Simulation summary

crystal, space group, theory, Debye temperature from elastic constants [K]
CsAlC2S6, R-3, DFT-PBEsol, 258.7
AlGa3AsSb3, Pmm2, PET-OMAD-S (machine-learned potential), 261.0
Ru2TiMoSi4, Pm, DFT-PBEsol, 471.2
Ba4NaCuO6, #12, DFT-HSE06, 314.1
Sc4CSe3, Cmmm, DFT-PBEsol, 464.7
HgSiF6, R-3, DFT-r2SCAN, 235.7
SrAlSiO4F, #15, DFT-PBEsol, 570.2
Zr3VC4, #65, DFT-HSE06, 778.9
La2PSe, #123, DFT-PBEsol, 299.9
Sr4Zn2SbAsBi2, #8, PET-OMat-S (machine-learned potential), 200.2
La3ScS4, #65, DFT-PBEsol, 326.7
BaSr3AsGe3, #25, DFT-PBEsol, 238.7